Computed values

GGA-PBEsol run on Cl substituting for Ni at the Σ3 (112)[1-10] symmetric tilt grain boundary in NiAl with the CsCl structure, 0.80 nm² per solute atom (remark: not checked against measurements) finished: E_seg,min (from a substitutional site in bulk NiAl, negative if bound) = -0.54 eV